DFT-HSE06 run on AgAl2AsS2 (Cmc2_1) finished: p-type Fermi surface complexity factor calculated with the HSE06 hybrid functional = 2.7, mh* in the lightest direction (HSE06) = 0.19 mₑ, largest principal hole effective mass (HSE06) = 7.26 mₑ, smallest HSE06-calculated vertical energy distance from the hole band to the next band near the VB edge = 0.32 eV, assured hole Fermi surface complexity factor (HSE06) = 2.7, assured HSE06 hole DOS effective mass = 0.93 mₑ